Simulation summary

Ca2 O4 Sn1 (space group Pbam), Rh-for-Sn substitution (Rh$_{\mathrm{Sn}}$), 1 out of 4
functional: AM05
total spin moment per cell: 0.999 μB
maximum atom-resolved spin moment: 0.626 μB

Al1 Ba1 Ga1 (space group P$\bar{6}$m2)
functional: HSE06
remark: doubtful: it includes the strain energy of another functional's geometry
enthalpy of formation: -0.40 eV/atom

Ge13C (space group I-4m2)
functional: r²SCAN+SOC
density of states within about 0.4 eV of the Fermi energy: 0.071 states/eV per atom

Re2VSe5Te (space group Cm)
functional: r²SCAN+D3(BJ)
theoretical density: 8.257 g/cm³
mean nearest-neighbour distance: 2.498 angstrom
cell length a: 16.24 angstrom
unit-cell edge length b: 3.342 angstrom
unit cell dimension c: 7.611 angstrom
lattice angle β of the conventional cell: 112.9 deg

La2 O7 Si2 (space group P4$_{3}$2$_{1}$2)
functional: r2SCAN
one-third of the trace of the high-frequency dielectric tensor: 3.347
isotropically averaged refractive index n(λ → ∞): 1.829
Δn (n$_{e}$ − n$_{o}$): -0.041
expt.: La2 O7 Si2 (phase not stated): refractive index = 1.752 (at 589 nm, least principal value)

Co2FeAl (space group Fm-3m), Li substituting for Co, 12.5% Li
functional: PBEsol
density of states within about 0.4 eV of the Fermi energy: 0.514 states/eV per atom
spin polarization P close to the Fermi level: -15.67 %
total spin moment per cell: 17.87 μB
maximum atom-resolved spin moment: 2.640 μB

C1 N1 Ti1 Zr1 (space group R3m), neutral Ti vacancy (V$_{\mathrm{Ti}}$), 28-atom cell, μ$_{i}$ = μ$_{i}$(pure element)
functional: PBEsol
ΔE$_{f}$: 6.30 eV

Ge1 O4 Ti1 (100) (space group I$\bar{4}$m2), 7.4 Å slab
functional: LDA
remark: doubtful: it includes the strain energy of another functional's geometry
specific surface energy: 1.03 J m⁻²

Al1 Mo1 (100) (space group P4/nmm), 9.6 Å slab
functional: HSE06
workfunction: 3.98 eV

Mg1 Ti1 Zn6 (space group P4/mmm)
functional: HSE06
density of states within about 0.4 eV of the Fermi energy: 0.445 states/eV per atom

Ca1 Mg5 Sc4 (space group P4/mmm), La-for-Sc substitution (La$_{\mathrm{Sc}}$) (next to 8 Mg and 6 Sc), 1 out of 16
functional: r2SCAN
density of states within about 0.4 eV of the Fermi energy: 0.956 states/eV per atom

In3Ga3P4As2 (space group Pmm2), neutral O interstitial, 24-atom cell, from the pure elements
functional: N12
remark: doubtful: it includes the strain energy of another functional's geometry
ΔE$_{f}$: -1.77 eV

Cl2 O2 Os1 (space group I4/mmm), two-dimensional structure, 1L
functional: HSE06+D3(BJ)
workfunction: 7.34 eV

O1 Sb2 Sr4 (space group I4mm)
functional: PBEsol
enthalpy of formation: -1.62 eV/atom

scheelite-type CaMoO$_{4}$ (001) (space group I4$_{1}$/a), 11.3 Å slab
functional: WC
remark: doubtful: it includes the strain energy of another functional's geometry
specific surface energy: 0.45 J m⁻²

ordered Mg$_{0.5}$Cd$_{0.5}$Se (010) (space group Cm), 10.6 Å slab
functional: r²SCAN+rVV10
theoretical E$_{g}$ (direct): 2.418 eV